Computed values

α-quartz GeO2 [P3121], F on O's site next to a vacancy of Ge, charge 0, spin 1/2, about C1 symmetry, nucleus: Ge with 4 O at 1.73 to 1.74 Å, 4.39 Å from the atom with the most spin
functional: r2SCAN on HSE06 geometries
e²qQ/h of ⁷³Ge: 6.78 MHz
local spin population from Voronoi analysis: 0.000 electrons